First-principles data

compound; symmetry; functional; bulk modulus K [GPa]
AsPdSb; P213; r²SCAN; 108
CoCuNi6; P4/mmm; r²SCAN; 213
Hf18Li5MgN24; Cm; r²SCAN; 232
Be4O6Si; C222; r²SCAN; 184
In2Pb; P-3m1; GGA-PBEsol; 45
HfPt3S8; P-3m1; r²SCAN+rVV10; 42
Ti4Nb4C5N3; R-3m; r²SCAN; 296
MnSc2GeO6; R3; r²SCAN+U; 190
Co3Cu2Al9; P63/mmc; r²SCAN; 129
Tl2SeO3; P-3; r²SCAN+rVV10; 36
germanium tetrabromide; P-43m; r²SCAN+rVV10; 5
CsNi2P2; C2/m; r²SCAN; 52
CaCdSiS4; Ama2; r²SCAN+rVV10; 46
Cl6KV; C2/c; r²SCAN; 13
Mg8Mn2Ni3O13; Cm; r²SCAN+U; 174
Mg2NSn; P63/mmc; r²SCAN; 73
Br3Ca3Sn; Pm-3m; r²SCAN; 30
Nb2ReTa; Fm-3m; r²SCAN; 234
Bi3Li4Pb; I4/mmm; GGA-PBEsol; 38
As4BeIn6Se4; F-43m; r²SCAN+rVV10; 51
AgCdLiSe4Sn; I-4; r²SCAN; 40
Al4Ge3O12; C2/m; r²SCAN; 208
Zn2PtO4; Imma; r²SCAN; 171
KLi2Mg2NaS8Si2; P-4; r²SCAN+rVV10; 38
AlLi3Pt4; Im-3m; r²SCAN; 147
erbium monosilicide; Pnma; r²SCAN+rVV10; 102
CdIn2TiO6; R3; r²SCAN; 173
C2ScTa; R-3m; r²SCAN; 244
N2Sc3Zn; P63/mmc; r²SCAN; 125
Al15La16O48Sb; R3; r²SCAN; 189
MnPdPt2O6; P2/m; r²SCAN+U; 176
InGa2N3; Cmc21; r²SCAN+rVV10; 180